amorphous HfO2 with 6.7×10¹⁴ OH/cm², reaction O-[C3H9Si]* + Hf(NMe2)4 → O-Hf(NMe2)3* + [C3H9Si]NMe2 (Hf(NMe2)4 = tetrakis(dimethylamido)hafnium) at a full inhibitor layer of (dimethylamino)trimethylsilane (bound by SiMe3(NMe2) + H* → SiC3H9* + C2H7N; 2.5 per nm²), less one molecule per cell,, lateral cell area 1.19 nm², under 10 Pa of gas
functional: transition-state theory on rev-vdW-DF2//r2SCAN+rVV10
remark: not checked against measurements; from a constrained structure, not a true saddle; one patch of a glass that a learned potential made; other bonds change too; with estimated vibrations
log10 of the rate constant of the reaction from the adsorbed state in s⁻¹ (250 °C): -8.2

amorphous SiO2 with 4.1×10¹⁴ OH/cm², reaction O-[C3H9Si]* + AlMe3 → O-AlMe2* + [C3H9Si]Me (AlMe3 = trimethylaluminium) at a full inhibitor layer of (dimethylamino)trimethylsilane (bound by SiMe3(NMe2) + H* → SiC3H9* + C2H7N; 2.8 per nm²), lateral cell area 1.45 nm², under 10 Pa of gas
functional: transition-state theory on rev-vdW-DF2//r2SCAN+rVV10
remark: not checked against measurements; one patch of a glass that a learned potential made; the slab has a lower form; with estimated vibrations
log10 of the rate constant of the reaction from the adsorbed state in s⁻¹ (250 °C): -7.9

bare TiN(100), reaction Ru(dmbd)(CO)3 → Ru(dmbd)(CO)2* + CO* (Ru(dmbd)(CO)3 = tricarbonyl(2,3-dimethylbutadiene)ruthenium) at a full inhibitor layer of butanethiol (bound by BuSH → C4H9S* + ½ H2; 5.6 per nm²), less one molecule per cell,, 1.78 nm² cell, gas at 10 Pa
functional: transition-state theory on rev-vdW-DF2//r2SCAN+rVV10
remark: not checked against measurements; a spectator ligand has slipped on or left its metal; from a constrained structure, not a true saddle; its electronic state is in doubt; other bonds change too; the inhibitors move aside, over an unknown barrier; the reference layer relaxed to a lower form; with estimated vibrations
log10 of the rate constant of the reaction from the adsorbed state in s⁻¹ (250 °C): -16.3

Si(100)-(2×1) with H-Si-Si-H surface dimers (one H per dimer atom), reaction Si-H* + Hf(MeCp)2Me(OMe) → Si-Me* + HfH(MeCp)2(OMe) (Hf(MeCp)2Me(OMe) = methoxo(methyl)bis(methylcyclopentadienyl)hafnium), lateral cell area 1.18 nm², under 10 Pa of gas
functional: transition-state theory on HSE06-D3(BJ)//r2SCAN+rVV10
remark: r2SCAN+rVV10 missed its lab check on sticking probabilities; with estimated vibrations
log10 of the rate constant of the reaction from the adsorbed state in s⁻¹ (250 °C): -1.1

amorphous Al2O3 with 7.2×10¹⁴ OH/cm², reaction O-H* + MoCl5 → O-MoCl4* + HCl at a full inhibitor layer of pivalic acid (bound by tBuCOOH + OH* → C5H9O2* + H2O; 3.6 per nm²), lateral cell area 1.11 nm², under 10 Pa of gas
functional: transition-state theory on optB88-vdW//r2SCAN+rVV10
remark: not checked against measurements; from a constrained structure, not a true saddle; one patch of a glass that a learned potential made; the slab has a lower form; with estimated vibrations
log10 of the rate constant of the reaction from the adsorbed state in s⁻¹ (400 °C): -23.7

clean (0001) surface of ruthenium, reaction [C2H5S]* + Ru(EtCp)2 → EtCp* + [C2H5S]Ru(EtCp) (Ru(EtCp)2 = bis(ethylcyclopentadienyl)ruthenium) at a full inhibitor layer of diethyl disulfide (bound by Et2S2 → 2 C2H5S*; 2.5 per nm²), lateral cell area 1.57 nm², under 10 Pa of gas
functional: transition-state theory on optB88-vdW//r2SCAN+rVV10
remark: not checked against measurements; from a constrained structure, not a true saddle; with estimated vibrations
log10 of the rate constant of the reaction from the adsorbed state in s⁻¹ (250 °C): -22.7

amorphous Si3N4 with 4.3 NH2 and 4.3 NH per nm², reaction N-[C4H8O]* + HfI4 → N-HfI3* + [C4H8O]I* at a full inhibitor layer of butanal (bound by butanal → C4H8O*; 0.9 per nm²), 1.16 nm² cell, gas at 10 Pa
functional: transition-state theory on optB88-vdW//r2SCAN+rVV10
remark: not checked against measurements; an unconfirmed saddle; its edge-sharing tetrahedra may be unusually reactive; one patch of a glass that a learned potential made; the slab has a lower form; with estimated vibrations
log10 of the rate constant of the reaction from the adsorbed state in s⁻¹ (250 °C): 3.5

bare Mo(110), reaction [C5H7O2]* + Mo(NMe2)4 → NMe2* + [C5H7O2]Mo(NMe2)3* (Mo(NMe2)4 = tetrakis(dimethylamido)molybdenum) at a full inhibitor layer of acetylacetone (enol) (bound by Hacac → C5H7O2* + ½ H2; 3.3 per nm²), 1.54 nm² cell, gas at 10 Pa
functional: transition-state theory on optB88-vdW//r2SCAN+rVV10
remark: not checked against measurements; from a constrained structure, not a true saddle; with estimated vibrations
log10 of the rate constant of the reaction from the adsorbed state in s⁻¹ (250 °C): -34.9

bare W(110), reaction Hf(NMe2)4 → Hf(NMe2)3* + NMe2* (Hf(NMe2)4 = tetrakis(dimethylamido)hafnium) at a full inhibitor layer of methoxytrimethylsilane (bound by SiMe3(OMe) → SiC4H11O* + ½ H2; 2.7 per nm²), 1.48 nm² cell, gas at 10 Pa
functional: transition-state theory on rev-vdW-DF2//r2SCAN+rVV10
remark: not checked against measurements; the inhibitors move aside, over an unknown barrier; with estimated vibrations
log10 of the rate constant of the reaction from the adsorbed state in s⁻¹ (250 °C): -13.6

clean (111) surface of copper, reaction Hf(NMe2)4 → Hf(NMe2)3* + NMe2* (Hf(NMe2)4 = tetrakis(dimethylamido)hafnium) at a full inhibitor layer of CF3COOH (bound by CF3COOH → C2O2F3* + ½ H2; 6.1 per nm²), lateral cell area 1.48 nm², under 10 Pa of gas
functional: transition-state theory on rev-vdW-DF2//r2SCAN+rVV10
remark: not checked against measurements; a lower path may exist; from a constrained structure, not a true saddle; the adsorbed precursor is ionized, so this holds only at about one per cell; the inhibitors move aside, over an unknown barrier; with estimated vibrations
log10 of the rate constant of the reaction from the adsorbed state in s⁻¹ (250 °C): -40.1

OH-covered Cu2O(100) (5.6 bridging OH per nm²), a model for native Cu oxide, reaction O-[C3H9Si]* + Ru(EtCp)2 → O-Ru(EtCp)* + [C3H9Si]EtCp (Ru(EtCp)2 = bis(ethylcyclopentadienyl)ruthenium) at a full inhibitor layer of (dimethylamino)trimethylsilane (bound by SiMe3(NMe2) + H* → SiC3H9* + C2H7N; 2.8 per nm²), less one molecule per cell,, lateral cell area 1.43 nm², under 10 Pa of gas
functional: transition-state theory on HSE06-D3(BJ)//r2SCAN+rVV10
remark: not checked against measurements; from a constrained structure, not a true saddle; with estimated vibrations
log10 of the rate constant of the reaction from the adsorbed state in s⁻¹ (250 °C): -39.9

amorphous WO3 with 4.1 OH per nm² (a model of tungsten's native oxide), reaction Hf(NMe2)4 → Hf(NMe2)3* + NMe2* (Hf(NMe2)4 = tetrakis(dimethylamido)hafnium), 1.46 nm² cell, gas at 10 Pa
functional: transition-state theory on optB88-vdW//r2SCAN+rVV10
remark: r2SCAN+rVV10 missed its lab check on sticking probabilities; a lower path may exist; one patch of a glass that a learned potential made; with estimated vibrations
log10 of the rate constant of the reaction from the adsorbed state in s⁻¹ (250 °C): 7.6

amorphous TiO2 with 4.1×10¹⁴ OH/cm², reaction O-H* + MoCp2H2 → O-MoH2(C5H5)* + CpH (MoCp2H2 = bis(cyclopentadienyl)dihydridomolybdenum), lateral cell area 1.46 nm², under 10 Pa of gas
functional: transition-state theory on optB88-vdW//r2SCAN+rVV10
remark: r2SCAN+rVV10 missed its lab check on sticking probabilities; a lower path may exist; one patch of a glass that a learned potential made; with estimated vibrations
log10 of the rate constant of the reaction from the adsorbed state in s⁻¹ (250 °C): -1.0

hydroxylated monoclinic ZrO2(-111), with 4.5 bridging OH per nm², reaction [C4H9S]* + Ru(EtCp)2 → EtCp* + [C4H9S]Ru(EtCp)* (Ru(EtCp)2 = bis(ethylcyclopentadienyl)ruthenium) at a full inhibitor layer of butanethiol (bound by BuSH + OH* → C4H9S* + H2O; 3.0 per nm²), less one molecule per cell,, 1.33 nm² cell, gas at 10 Pa
functional: transition-state theory on rev-vdW-DF2//r2SCAN+rVV10
remark: not checked against measurements; from a constrained structure, not a true saddle; with estimated vibrations
log10 of the rate constant of the reaction from the adsorbed state in s⁻¹ (250 °C): -7.7